NiMn<sub>3</sub>P<sub>2</sub> in Pmc2<sub>1</sub>, orthorhombic / r²SCAN / density: 6.24 g/cm³ / energy above competing phases: -11 meV/atom / cohesive energy: 4.13 eV/atom / states at Fermi level: 0.16 per eV per atom
Ca3MgFe2(CO3)6 in P-3 / r²SCAN / density: 3.16 g/cm³ / energy above competing phases: 9 meV/atom / cohesive energy: 5.87 eV/atom
Ca3N2 in Ia-3, no spin / r²SCAN / density: 2.66 g/cm³ / cohesive energy: 4.12 eV/atom; vs experiment: Ca3N2 (α, Ia-3): density = 2.67 g/cm³ (X-ray)
pyrite-type PdN2 in Pa-3 / r²SCAN / density: 7.02 g/cm³ / energy above competing phases: 429 meV/atom / cohesive energy: 4.13 eV/atom / states at Fermi level: 0.04 per eV per atom
Cu<sub>2</sub>SrBaO<sub>4</sub> in P4/mmm, tetragonal / r²SCAN / density: 6.13 g/cm³ / energy above competing phases: 36 meV/atom / cohesive energy: 4.74 eV/atom
GaY<sub>2</sub>LiO in P4/mmm, tetragonal / r²SCAN / density: 5.00 g/cm³ / energy above competing phases: -21 meV/atom / cohesive energy: 4.73 eV/atom / states at Fermi level: 0.18 per eV per atom
Ti8AlC4 in P63/mmc / r²SCAN / density: 4.37 g/cm³ / energy above competing phases: 31 meV/atom / cohesive energy: 6.25 eV/atom / states at Fermi level: 0.56 per eV per atom
FeLi<sub>2</sub>KO<sub>3</sub> in Cmcm, orthorhombic / r²SCAN / density: 3.11 g/cm³ / energy above competing phases: 64 meV/atom / cohesive energy: 4.27 eV/atom
BaN2 in C2/c / r²SCAN / density: 4.93 g/cm³ / energy above competing phases: -237 meV/atom / cohesive energy: 4.54 eV/atom / states at Fermi level: 0.21 per eV per atom
post-perovskite PtCaO<sub>3</sub> / r²SCAN / density: 8.23 g/cm³ / energy above competing phases: -16 meV/atom / cohesive energy: 5.05 eV/atom
Ga<sub>3</sub>Nb<sub>2</sub>Hf<sub>3</sub> in P6<sub>3</sub>/mcm, hexagonal / r²SCAN / density: 10.52 g/cm³ / energy above competing phases: -60 meV/atom / cohesive energy: 5.59 eV/atom / states at Fermi level: 0.36 per eV per atom
Zn<sub>4</sub>Ni<sub>4</sub>Sr<sub>3</sub> in I-43m, cubic / r²SCAN / density: 5.92 g/cm³ / energy above competing phases: 5 meV/atom / cohesive energy: 2.92 eV/atom / states at Fermi level: 0.79 per eV per atom